cubic GaCoRuTa in F4̄3m, +1% biaxial strain in the (111) plane by PBEsol → calculated VBM–CBM gap 0.00 eV
rhombohedral Cu₂Co₃ in R3̄m by HSE06 → calculated VBM–CBM gap 0.00 eV
hexagonal MoNb₃N₄ in P6̄m2 by r²SCAN → calculated VBM–CBM gap 0.00 eV
SnSi4O9 in C2, at 3 GPa by r2SCAN0 → calculated VBM–CBM gap 5.32 eV
monoclinic Sc₄GeSe₃ in P2/c by LDA → calculated VBM–CBM gap 0.00 eV
orthorhombic NbAg₃SeTe₃ in Ima2, Cm order with 42% unlike pairs by PBEsol → calculated VBM–CBM gap 1.03 eV
tetragonal PtFeHf₂Sb₂ in I4̄2d, -1.2% biaxial strain in the (001) plane by r2SCAN+rVV10 → calculated VBM–CBM gap 1.32 eV
rhombohedral Sn₂Ir₃Sc₂ in R3m by PBEsol → calculated VBM–CBM gap 0.00 eV
monoclinic Mn₂VZrHf₂Si₄ in Cm, +0.8% uniaxial strain along [010] by HSE06 → calculated VBM–CBM gap 0.00 eV
tetragonal IrCoV₂Si₂ in P4̄m2, +2% uniaxial strain along [110], other dimensions held by HSE06 → calculated VBM–CBM gap 1.21 eV
rhombohedral NbLi₇O₆ in R3, +1% biaxial strain in the (11-20) plane by PBEsol → calculated VBM–CBM gap 3.80 eV
tetragonal zircon VBiO₄, +0.8% biaxial strain in the (100) plane by HSE06 → calculated VBM–CBM gap 3.90 eV